compound & space group & case & functional & remark & result \\
\hline
Cd3Nb on an a-SiO2 substrate & - & - & r2SCAN with HSE06 band edges & a learned potential made the glass; doubtful & hole barrier height 5.41 eV \\
MgZr4O9 & C2/m, #12 & (601) facet & r2SCAN meta-GGA & may be polar & surface energy 1.38 J/m² \\
solid solution of gallium in copper at a temperature of 700 K & - & - & r2SCAN meta-GGA & - & free energy of solute segregation to grain boundaries -0.227 eV; solute segregation energy at the strongest trapping site -0.296 eV; solute-induced volume change ΔV per solute atom 2.93 Å³ \\
Al(111) [Fm-3m]/Cd2GeAs4(100) [Pnma] interface & - & - & r2SCAN+rVV10 & - & shortest nearest-neighbor distance across the interface 2.58 Å; interface dipole potential -0.692 eV \\